1. O4SnV (I4_1md): r²SCAN+U rms displacement of Sn along c at 298 K 0.052 angstrom, u_rms,⊥c(Sn, 298 K) 0.060 angstrom, rms displacement of V along c at 298 K 0.058 angstrom, u_rms,⊥c(V, 298 K) 0.078 angstrom, rms displacement of O along c at 298 K 0.065 angstrom, u_rms,⊥c(O, 298 K) 0.076 angstrom
2. Br6Na3Y (P2_1/c): r²SCAN+rVV10 Na a-axis RMS displacement at 298 K 0.198 angstrom, √⟨u_b²⟩ of Na at 298 K 0.166 angstrom, rms displacement of Na along c at 298 K 0.233 angstrom, Y a-axis RMS displacement at 298 K 0.136 angstrom, √⟨u_b²⟩ of Y at 298 K 0.125 angstrom, rms displacement of Y along c at 298 K 0.136 angstrom
3. La2NiO6Sn (P2_1/c): r²SCAN+U Sn a-axis RMS displacement at 298 K 0.058 angstrom, √⟨u_b²⟩ of Sn at 298 K 0.058 angstrom, rms displacement of Sn along c at 298 K 0.058 angstrom, O a-axis RMS displacement at 298 K 0.083 angstrom, √⟨u_b²⟩ of O at 298 K 0.086 angstrom, rms displacement of O along c at 298 K 0.084 angstrom
4. La2ZnTiO6 (P21/c): DFT (r2SCAN) Ti a-axis RMS displacement at 298 K 0.065 angstrom, √⟨u_b²⟩ of Ti at 298 K 0.067 angstrom, rms displacement of Ti along c at 298 K 0.065 angstrom, O a-axis RMS displacement at 298 K 0.084 angstrom, √⟨u_b²⟩ of O at 298 K 0.088 angstrom, rms displacement of O along c at 298 K 0.085 angstrom
5. beta-AsLi3O4: DFT (r2SCAN) O a-axis RMS displacement at 298 K 0.087 angstrom, √⟨u_b²⟩ of O at 298 K 0.088 angstrom, rms displacement of O along c at 298 K 0.090 angstrom
6. Cu3GeO4 (Pmn21): DFT (r2SCAN) O a-axis RMS displacement at 298 K 0.090 angstrom, √⟨u_b²⟩ of O at 298 K 0.091 angstrom, rms displacement of O along c at 298 K 0.125 angstrom
7. BBrN2Sr2 (R-3m): DFT (r2SCAN) rms displacement of Br along c at 298 K 0.112 angstrom, u_rms,⊥c(Br, 298 K) 0.128 angstrom
8. Sr2GeO4 (Pna21): DFT (r2SCAN) O a-axis RMS displacement at 298 K 0.102 angstrom, √⟨u_b²⟩ of O at 298 K 0.105 angstrom, rms displacement of O along c at 298 K 0.105 angstrom
9. Cs4F12Fe2KLi (R-3m): r²SCAN+U rms displacement of Cs along c at 298 K 0.158 angstrom, u_rms,⊥c(Cs, 298 K) 0.135 angstrom, rms displacement of K along c at 298 K 0.110 angstrom, u_rms,⊥c(K, 298 K) 0.113 angstrom, rms displacement of Li along c at 298 K 0.117 angstrom, u_rms,⊥c(Li, 298 K) 0.162 angstrom
10. Ba2AuScO4 (P4/mmm): DFT (r2SCAN) rms displacement of Ba along c at 298 K 0.082 angstrom, u_rms,⊥c(Ba, 298 K) 0.092 angstrom, rms displacement of Au along c at 298 K 0.070 angstrom, u_rms,⊥c(Au, 298 K) 0.103 angstrom, rms displacement of Sc along c at 298 K 0.090 angstrom, u_rms,⊥c(Sc, 298 K) 0.065 angstrom
11. LaLi3Te3 (R-3): r²SCAN+rVV10 rms displacement of Li along c at 298 K 0.149 angstrom, u_rms,⊥c(Li, 298 K) 0.156 angstrom, rms displacement of La along c at 298 K 0.103 angstrom, u_rms,⊥c(La, 298 K) 0.106 angstrom, rms displacement of Te along c at 298 K 0.117 angstrom, u_rms,⊥c(Te, 298 K) 0.120 angstrom
12. perovskite NaO3Os: DFT (r2SCAN) Na a-axis RMS displacement at 298 K 0.103 angstrom, √⟨u_b²⟩ of Na at 298 K 0.103 angstrom, rms displacement of Na along c at 298 K 0.096 angstrom, Os a-axis RMS displacement at 298 K 0.046 angstrom, √⟨u_b²⟩ of Os at 298 K 0.048 angstrom, rms displacement of Os along c at 298 K 0.046 angstrom